DFT results

With PBEsol + defect scattering theory, we obtain for a complex of an O interstitial defect and an Al vacancy (O_i–Vac_Al) in Al3V (vanadium trialuminide) in I4/mmm (D022-type structure, Al vacancy at 4d) (remark: not checked against measurements; only the initial slope, as a whole at.% may add far less; may not be converged with the cell's size; it's magnetic in only some functionals) an average residual resistivity per at.% over crystal directions, dilute limit of 171 μΩ cm per at.%.

Calculations on O at a vacancy of Ni near Ni on Al's site in Ni2Al3 in P-3m1 (replacing one 1a Al atom) with r2SCAN + defect scattering theory (remark: not checked against measurements; it's magnetic in only some functionals) yield an average residual resistivity per at.% over crystal directions, dilute limit of 39.6 μΩ cm per at.%, a residual resistivity increase per at.% of defects along [100], dilute limit of 33.9 μΩ cm per at.% and a dilute-limit defect resistivity per at.% for current along c of 51.1 μΩ cm per at.%.

Calculations on interstitial B next to a vacancy of Ti in TiSi2 in Fddd (in a hole beside the vacant site, with a the shortest axis and c the longest) with r2SCAN + defect scattering theory (remark: not checked against measurements; another form has nearly the same energy) yield an average residual resistivity per at.% over crystal directions, dilute limit of 35.2 μΩ cm per at.%, a residual resistivity increase per at.% of defects along [100], dilute limit of 34.9 μΩ cm per at.%, a dilute-limit defect resistivity per at.% for current along b of 32.0 μΩ cm per at.% and a dilute-limit defect resistivity per at.% for current along c of 38.8 μΩ cm per at.%.

Calculations on a complex of an O interstitial defect and an Al vacancy (O_i–V_Al) in AuAl in P21/m (aluminum vacancy on the 2e site, nearest neighbour Au at 2.59 Å, β = 92°) with PBEsol + defect scattering theory (remark: not checked against measurements; only metastable, as the same atoms are lower as a pair) yield an average residual resistivity per at.% over crystal directions, dilute limit of 27.4 μΩ cm per at.%.